First-principles data

Calculations on HfZrPt₂AlBi (space group #82) with HSE06 yield a computed band gap of 1.2 eV.
With DD-r2SCANH+SOC, we obtain for ordered Mg₀.₂₅Zn₀.₇₅S₀.₅Se₀.₅ (space group #25) a computed band gap of 3.4 eV.
Calculations on Sr₄Zn₂N₂AsP (space group #6) with PBEsol yield a computed band gap of 0.7 eV.
With HSE06, we obtain for Tl2LiAgBr2Cl2 (space group Pmm2) a computed band gap of 2.9 eV.
Calculations on a nanosheet of BiSF (space group #156) (1 ML) with HSE12 yield a computed band gap of 3.1 eV.
With HSE06, we obtain for a CaIr₂SiGe(1 0 0) slab (space group #129) (film 8.3 angstroms in thickness) a computed band gap of 0.0 eV.
Calculations on RbBi₂Br₇ (space group #2) with HSE06 yield a computed band gap of 3.7 eV.
With PBEsol, we obtain for a (110) film of RhCu4Al5 (about 9 Å thick ({310} on the underlying cubic axes), with Co for the outermost Cu) a computed band gap of 0.0 eV.
Calculations on In₂AsPS₂ (space group #6) with HSE06 yield a computed band gap of 0.0 eV.
With PBEsol, we obtain for the (100) surface of FrK2NbO4 (space group I-42m) (6.5 Å film) a computed band gap of 3.1 eV.
With HSE06, we obtain for a Zr₂Mo₃Si₄(0 1 0) slab (space group #14) (film 10.1 angstroms in thickness) a computed band gap of 0.0 eV.
With AM05, we obtain for PdPtNi₃ (space group #6) a computed band gap of 0.0 eV.